Computed values

Na6SbBi (P-6m2), +1% uniaxial strain along [1-100]; PET-MAD-S 1.6 (machine-learned potential); minimum optical phonon frequency ω_min at the Γ point (imaginary modes negative): 35.64 1/cm
anti-Ruddlesden–Popper Ca₄As₂O; DFT-LDA; ΔHf: -2.00 eV atom⁻¹